Crystal, Symmetry, Functional, Result, experiment
LiF, -, r2SCAN+rVV10, density 2.75 g/cm³; energy above competing phases -767 meV/atom; cohesive energy 4.46 eV/atom, "density 2.6 g/cm³ (single crystal, 293 K), cohesive energy 199 kcal/mol"
LiAuBr2, R-3m, r2SCAN+D4, density 5.89 g/cm³; energy above competing phases 68 meV/atom, -